Within one-shot HSE06 on r2SCAN+rVV10 orbitals and geometries, an unsupported 8-cation-layer ZrO2 (-101) slab cleaved from the monoclinic P21/c phase (with 1 HF taken up on each face per 35 Å² cell) (remark: not checked against measurements; sensitive to the arrangement of H) is found to have a ΔIP vs. bare film (bulk VBM reference, mean of both surfaces) of 0.94 eV.